Computed values

[PW91] L12 LuAl3 (space group Pm-3m): average volume per atom = 18.4 A^3/atom
[LDA] AgAl3 (space group R-3m), on the lattice of NiAl3: DOS near E_F (about ±0.2 eV) = 0.379 states/eV per atom
[PBEsol] CaMg2Sb2 (space group P-3m1): hole effective mass (harmonic mean over directions) = 0.207 m0, Hill shear modulus = 27.45 GPa, E_Hill = 67.82 GPa, elastic stiffness constant C11 = 82.72 GPa, elastic stiffness constant C12 = 29.68 GPa
[PBE] rock-salt LaP (space group Fm-3m), -1.5% uniaxial strain along [001]: DOS near E_F (about ±0.2 eV) = 0.106 states/eV per atom